First-principles data

compound	case	method	remark	desorption energy of the etching product [eV]
(10-14) MnCl2 surface	reaction Mn(NMe2)* + Cl* → Mn vacancy + MnCl(NMe2)(g) at a top Mn atom (originally bonded to 5 Cl), 1.58 nm² cell	ωB97M-V//r2SCAN+rVV10	not checked against measurements	3.49
F-terminated α-Al2O3(0001) (15.3 F/nm²)	reaction Al(PEt3)2* + 3 F* → Al vacancy + AlF3(PEt3)2(g) at a top Al atom (originally bonded to 3 O and 3 F), 1.37 nm² cell	HSE06-D3(BJ)//r2SCAN+rVV10	not checked against measurements; a state may be metastable	2.85
GaF3 (amorphous)	reaction Ga(Me2amd)3* → Ga vacancy + Ga(Me2amd)3(g) (Me2amd = N,N'-dimethylacetamidinate) at a top Ga atom (originally bonded to 5 F), 1.39 nm² cell	HSE06-D3(BJ)//r2SCAN+rVV10	not checked against measurements; a state may be metastable; crowded by its periodic images; one site of one small amorphous model	3.63
(110) ZnF2 surface	reaction Zn(CF3COO)* + F* → Zn vacancy + ZnF(CF3COO)(g) at a top Zn atom (originally bonded to 5 F), 1.65 nm² cell	RPBE//r2SCAN+rVV10	not checked against measurements	1.82
β-ZrF4(100) with one added ZrF4 unit	reaction ZrI2* + 2 F* → ZrF2I2(g) at the added Zr atom (originally bonded to 6 F), 1.54 nm² cell	RPBE//r2SCAN+rVV10	not checked against measurements	-0.48
clean CaO(100) surface	reaction CaCl2(py)* + 2 H* (on O) → Ca vacancy holding 2 H + CaCl2(py)(g) (py = pyridine) at a top Ca atom (originally bonded to 5 O), 1.37 nm² cell	rev-vdW-DF2//r2SCAN+rVV10	not checked against measurements; a state may be metastable	3.77
bare anatase TiO2(101) surface	reaction Ti(CF3COO)4* + 4 H* (on O) → Ti vacancy holding 4 H + Ti(CF3COO)4(g) at a top Ti atom (originally bonded to 5 O), 1.55 nm² cell	ωB97M-V//r2SCAN+rVV10	not checked against measurements; a state may be metastable; the last uptake includes an O atom's return to its site	4.63
(110) NiF2 surface	reaction NiBr* + F* → Ni vacancy + NiFBr(g) at a top Ni atom (originally bonded to 5 F), 1.20 nm² cell	RPBE//r2SCAN+rVV10	not checked against measurements; a state may be metastable	1.83
fluorinated m-ZrO2(-111) with 18.0 F/nm²	reaction Zr(TMEDA)* + 4 F* → Zr vacancy + ZrF4(TMEDA)(g) (TMEDA = tetramethylethylenediamine) at a top Zr atom (originally bonded to 6 F; already out on the surface, 6.4 Å from its lattice site), in a rebuilt form of the surface, 1.33 nm² cell	RPBE//r2SCAN+rVV10	not checked against measurements; the surface has many rebuilt forms, and lower ones may exist; the surface is metastable, as it has a lower form	-0.34
LaCl3(10-10)	reaction La(SCH3)* + 2 Cl* → La vacancy + LaCl2(SCH3)(g) at a top La atom (originally bonded to 8 Cl), 1.96 nm² cell	r2SCAN+rVV10	not checked against measurements	5.36
YF3(010) with an extra YF3 formula unit	reaction Y(CH3)2* + F* → YF(CH3)2(g) at the added Y atom (originally bonded to 6 F), 1.66 nm² cell	HSE06-D3(BJ)//r2SCAN+rVV10	not checked against measurements	3.04
5-fold site on the ScF3(100) surface	reaction Sc(CF3COO)3* → Sc vacancy + Sc(CF3COO)3(g) at a top Sc atom (originally bonded to 5 F), 1.62 nm² cell	RPBE//r2SCAN+rVV10	not checked against measurements; a state may be metastable; includes a rearrangement of the surface; the vacancy's form may be peculiar to r2SCAN+rVV10	3.16
6-coordinate surface site on α-AlF3(01-12)	reaction Al(tfac)3* → Al vacancy + Al(tfac)3(g) (tfac = trifluoroacetylacetonate) at a top Al atom (originally bonded to 6 F), 1.92 nm² cell	r2SCAN+rVV10	not checked against measurements; a state may be metastable	3.93
SnO2(110) (rutile, fluorinated, F coverage 9.3 nm⁻²)	reaction Sn(acnac)3* + F* → Sn vacancy + SnF(acnac)3(g) (acnac = 4-iminopent-2-en-2-olate) at a top Sn atom (originally bonded to 5 O and 1 F), 1.29 nm² cell	HSE06-D3(BJ)//r2SCAN+rVV10	not checked against measurements; a state may be metastable; crowded by its periodic images; sensitive to the slab's thickness	4.13
amorphous ZrF4	reaction ZrI* + 3 F* → Zr vacancy + ZrF3I(g) at a top Zr atom (originally bonded to 6 F), 1.39 nm² cell	ωB97M-V//r2SCAN+rVV10	not checked against measurements; one site of one small amorphous model	2.89
(110) CuBr surface	reaction CuCl* → Cu vacancy + CuCl(g) at a top Cu atom (originally bonded to 3 Br), 1.78 nm² cell	rev-vdW-DF2//r2SCAN+rVV10	not checked against measurements; the whole slab distorted, so it may not be the real surface	2.50